First-principles data

According to r2SCAN, an O atom (bonded to 1 In, 1 Ga and 2 Zn; 3.18 Å from the defect) at an O vacancy holding one H (charge +1; as H on metal; the missing O was bonded to 1 In and 3 Zn; nearest metals Zn at 1.9 Å, Zn at 2.3 Å, In at 2.6 Å, Zn at 2.9 Å and Ga at 3.2 Å) in amorphous InGaZnO4 cooled from the melt at 270 K/ps (remark: not checked against measurements; a learned potential made the glass; includes a lasting rearrangement of the glass; without the cell's charged background, about 0.2 eV higher per unit of positive charge; with the core hole its sign may differ) has an initial-state O 1s core-level binding energy shift relative to the O average in the defect-free film of 0.19 eV and an O 1s binding energy shift in the initial-state approximation, relative to the same atom without the defect of -0.66 eV.